Formula  Symmetry  Case  Theory  Calculated minimum vertical band gap [eV]
SbAs3Te6  P21/m, no. 11  +3.6% biaxial strain in the (001) plane  r2SCAN0  1.550
AlGaWO6  P-31c, no. 163  -  LDA  2.577
Pb3HfTi2O9  Pm, no. 6  -  HSE06  3.482
Ba2Lu2O5  Ima2, no. 46  -  PBEsol  2.221